Within DFT-r2SCAN, Pd3AuSb (space group C2/c) is found to have a number of electrons in occupied 5p states per Sb atom of 3.2 and a band center ε_5p − EF of occupied Sb states of -4.45 eV.

LaMnGa4 (space group Cmcm, no. 63) was studied in DFT-r2SCAN, where its number of electrons in occupied 4s states per Ga atom equals 1.2, its band center ε_4s − EF of occupied Ga states equals -6.09 eV, its number of electrons in occupied 4p states per Ga atom equals 2.0 and its band center ε_4p − EF of occupied Ga states equals -3.06 eV.